| formula | symmetry | system | method | remark | result |
|---|---|---|---|---|---|
| solid ScF3 | Pm-3m | etch reaction ScF3(s) + 3 iPrOH(g) → Sc(OiPr)3(g) + 3 HF(g) | HSE06-D3(BJ)//r²SCAN+rVV10 | only r2SCAN+rVV10 has a lab check's verdict | energy of the overall reaction per atom removed 5.15 eV |
| gas-phase abstraction NbH3Cp2 + CH3 → NbH2Cp2 + CH4 | - | - | ωB97X-D3(BJ) | - | interatomic distance R(C-H) of the newly created bond in the second product 1.10 Å; Mayer's bond order for the new carbon-hydrogen bond in the second-listed product 1.00; q(C) (Hirshfeld, second product) -0.17 e |
| amorphous In-Zn oxide (In:Zn = 1:3) | - | O atom (neighbours Zn at 1.93 Å (which has 4 O), Zn at 1.98 Å (4 O), Zn at 2.03 Å (4 O), In at 2.25 Å (5 O)), defect-free, quenched sample 7 | LAK ΔSCF on r²SCAN geometries | not checked against measurements; a learned potential made the glass | O 1s core-level shift (CLS) from the mean O binding energy in the pristine film 0.46 eV |
| zircon-type HfSiO4 | - | oxygen-site nitrogen complexed with hafnium-site titanium (N_O–Ti_Hf), charge +1, atom: N with 1 O at 1.51 Å, 1 Si at 1.77 Å, 1 Ti at 2.16 Å and 1 Hf at 2.30 Å, part of the defect | PBEsol ΔSCF on r²SCAN geometries | such values missed their lab check | ΔE_B(N 1s) relative to N_O (q = -1) 4.36 eV |
| adsorbed Pt monomer at a type-B step (triangular microfacet) on Ti(0001) | - | - | RPBE | - | E(step foot) − E(terrace) -0.236 eV |
| a Si dangling bond (backed by two N and one O) with added H near the interface of Si2N2O on Si(001) | - | 3.4 Å into the amorphous Si2N2O from interface 2 | HSE06 | one site in one model; a lower structure may be missing; not checked against measurements | E_bind (isolated H atom reference, E_F = E_V + E_g/2 of Si, > 0 if bound) 2.47 eV; H binding energy with respect to the isolated atom, Fermi energy at the conduction-band edge of Si (positive if binding is favourable) 3.03 eV |
| wurtzite AlN | No. 186 | aluminum-site titanium complexed with the hydrogen interstitial (Ti_Al–H_i), charge -1, spin 1/2, about Cs symmetry, nucleus: H with 1 Ti at 1.73 Å and 2 Al at 1.79 Å, part of the defect, 1.73 Å from the atom with the most spin | DD-PBE0 on HSE06 geometries | - | ¹H isotropic hyperfine coupling constant -22.5 MHz; ¹H dipolar hyperfine coupling T (A∥ = a_iso + 2T) 12.4 MHz; integrated spin magnetization in the atom's Voronoi volume 0.040 electrons |
| SiO2(101) (α-cristobalite, 4.9 single silanols/nm²) | - | reaction Ga-O-H* + AlMe3 → Ga-O-AlMe2* + CH4 (next cycle's ligand exchange; following O-H* + GaMe3 → O-GaMe2* + CH4 and then O-GaMe2* + H2O → O-GaMe(OH)* + CH4 and then O-GaMe(OH)* + H2O → O-Ga(OH)2* + CH4; the grafted Ga is bonded to one O and one OH of the surface), 1.63 nm² cell | HSE06-D3(BJ)//r²SCAN+rVV10 | the starting surface has a lower form | slab LUMO energy relative to vacuum after the reaction step (any gaseous product removed) -1.53 eV |
| freestanding Hf0.5Zr0.5O2 membrane with (100) faces and 6 cation layers, derived from the antipolar orthorhombic Pbca polymorph | - | indexed on a 10.0 × 5.2 × 5.1 Å cell, Hf and Zr in alternate planes, with 1 HF taken up on each face per 27 Å² cell | r²SCAN+rVV10 | not checked against measurements; the bare film is only metastable; sensitive to the arrangement of H | shift in bulk-based ionization potential from the bare-slab value (averaged over both surfaces) 0.40 eV |
| cubic IrAl intermetallic | No. 221 | iridium-site niobium (Nb_Ir) | r2SCAN | - | q_Bader(Nb) -0.44 e; Nb magnetic moment 1.07 Bohr magnetons; trace of the relaxation volume tensor 5.8 Å^3; shortest Nb-Al interatomic distance 2.63 Å; shortest Nb-Ir interatomic distance 3.02 Å |
| tetragonal ZrO2:Ge,Sn (P42/nmc, 3.12% Ge and 3.12% Sn relative to all cations) | - | stress-free, one quasi-random Zr30GeSnO64 cell | HSE06 on r²SCAN+rVV10 geometries | not checked against measurements | highest occupied level relative to that of the polar Pca2_1 phase, aligned at the anions -0.13 eV; lowest unoccupied level relative to that of the polar Pca21 phase, aligned at the anions 0.22 eV |
| amorphous In-Ga-Zn oxide (In:Ga:Zn = 3:1:1) | - | O atom (bonded to 1 In and 2 Ga at 1.84 to 2.13 Å), defect-free, quenched sample 6 | r2SCAN | such values missed their lab check; a learned potential made the glass | ¹⁷O NMR quadrupolar coupling parameter C_Q 5.54 MHz; asymmetry η_Q of the quadrupole coupling tensor 0.25 |
| Si(110) with a single hydrogen atom chemisorbed on each first-layer silicon atom | - | etch step (*Si)(*SiH)2Si(OCH3) + HCl(g) → (*Si)(*SiH)SiCl(OCH3) + *SiH2 (HCl breaking the Si-Si chain bond), 1.25 nm² cell | HSE06-D3(BJ)//r²SCAN+rVV10 with a CCSD(T) cluster correction | r2SCAN+rVV10 missed its lab check on barriers | E(TS) − E(adsorbed reactants) 1.84 eV; saddle-point energy relative to the separated-reactant asymptote 1.65 eV; backward barrier 1.37 eV; effective barrier (largest energy rise from an earlier to a later state along the pathway) 1.84 eV |
| the aqueous cleavage of the Ge-H bond of Ge(GeH3)3-H (a cluster model of germanium) by HF2⁻ with NH4⁺ | - | 3 further explicit waters, etchant at 1 mol/L, its parts already together, direct path with no adduct | r²SCAN-D4/SMD//B3LYP-D4 | this method missed its lab check; ωB97M-V's barriers for Ge and SiGe are far above those from measured etch rates | maximum Gibbs energy rise from the reactants or any minimum to a later transition state at 25 °C 121.2 kJ/mol; common logarithm of the transition-state theory (TST) rate per bond per second with 1 molar pre-associated etchant at 25 °C -8.4 |
| cleavage of N2H4* into NH2NH* and H* on the (111) face of iridium predosed with 2.5 Me-amd per square nanometre | - | 1.61 nm² cell, Me-amd: N,N'-dimethylacetamidinate | RPBE//rev-vdW-DF2 | the clean surface's cell may differ in width | change in transition-state energy from the clean surface, with both energies relative to the gas 0.53 eV |
| reactant complex of the gas-phase protolysis Cu(dmap)2 + H2O2 → Cu(dmap)(OOH) + Hdmap | - | doublet; Hdmap: 1-dimethylamino-2-propanol, dmap: 1-dimethylamino-2-propoxide | PBE0-D3(BJ)//ωB97X-D3(BJ) | not checked against measurements | 298 K enthalpy referenced to the isolated reactants -62.0 kJ/mol |
| 4H-SiC | P63mc | N on C's site next to a vacancy of C, on the hexagonal site of C and the quasi-cubic site of C, net spin 1 μB at charge 0 and 0 μB at charge -1 | HISS | such barriers missed their lab check, and real ones can be far lower | classical activation energy for electron capture at charge 0, from the CC diagram 0.21 eV; E_b (Marcus), electron capture, q = 0 0.20 eV; Marcus hole-capture barrier, q = -1 1.53 eV |
| bulk GaSb (F-43m) in which 3.12% of the gallium sites are occupied by beryllium (impurity density 5.5×10²⁰ cm⁻³) | - | periodic array of neutral dopants, at the undoped r2SCAN+rVV10 lattice, no spin-orbit coupling | r2SCAN | the same calculation in HSE06 missed its lab check | calculated E_g(doped) − E_g(undoped), taken between host-like band edges 0.040 eV |
| the aqueous cleavage of the Si-O bond of Si(C6H5)(OH)2-OSiH3 (a cluster model of a low-k film or a silane's monolayer) by H3PO4 | - | 3 further explicit waters, etchant at 1 mol/L, an alternative to the lowest path found, associative path | LC-ωPBE-D3(BJ)/SMD//B3LYP-D4 | this method missed its lab check | maximum Gibbs energy rise from the reactants or any minimum to a later transition state at 25 °C 75.1 kJ/mol |
| (001)-oriented polar orthorhombic Hf0.5Zr0.5O2 (space group Pca2_1) between short-circuited (111)-oriented platinum electrodes | - | 8 cation planes thick, ordered alloy, fcc Pt strained to fit the film, abrupt single-domain model, polarization counted from cubic fluorite | r²SCAN+rVV10 | not checked against measurements; the electrode is strained by up to 5.7%; an electrode reconstructed | out-of-plane electric field in the film (negative when opposite to the polarization) 2.3 MV/cm |
| Pt(CH3)2(cod) + SiHCl3 → Pt(SiCl3)(CH3)(cod) + CH4 in the gas phase (cod = 1,5-cyclooctadiene) | - | cod: 1,5-cyclooctadiene | r²SCAN-D4//ωB97X-D3(BJ) | not checked against measurements | ΔH of reaction at 298 K -128.5 kJ/mol |
| W adsorbed on free-standing single-layer 2H-WSe2 with 2% biaxial compressive strain | - | - | rev-vdW-DF2 | - | favored charge state with the Fermi energy at the gap centre 0.00 e |
| HF adsorbed on Al/Ru-terminated RuAl(110) | - | - | rev-vdW-DF2 | - | adsorption zero-point energy difference, adsorbed minus free state 0.02 eV; net Bader charge of the adsorbate -0.10 e; ΔΦ_ads at an area of 1.01 nm² per adsorbate 0.31 eV; highest harmonic wavenumber of the adsorbate 3270 cm^-1 |
| wurtzite ZnO | P63mc | Ag on Zn's site next to N on O's site, charge +3, spin 1/2, about Cs symmetry, nucleus: O with 4 Zn at 1.98 to 2.01 Å, 4.82 Å from the atom with the most spin | PBEsol on HSE06 geometries | - | isotropic hyperfine interaction with the oxygen-17 nucleus 2.22 MHz; ¹⁷O anisotropic hfi parameter (A∥ − a)/2 0.92 MHz; C_Q(¹⁷O) 0.96 MHz; integrated spin magnetization in the atom's Voronoi volume -0.006 electrons |